{"formula": "bare MgO(100) surface", "case": "surface Mg atom (bonded to 5 O, and to Cl of the adsorbate; 0.1 Å above the adsorbate-free surface's top heavy atom; one of 4 alike) beside intact adsorbed TiCl4, areal coverage of 0.71 per square nanometer", "xc": "r²SCAN ΔSCF on r²SCAN+rVV10 geometries", "remark": "its lab check passed, but had no case like this; a bond of the surface opens", "Mg 2p3/2 BE shift from the substrate signal [eV]": 0.89, "ΔBE_initial(Mg 2p3/2) vs. substrate peak [eV]": 0.76, "final-state relaxation term in BE(Mg 2p3/2) − BE(substrate Mg 2p3/2) [eV]": 0.13}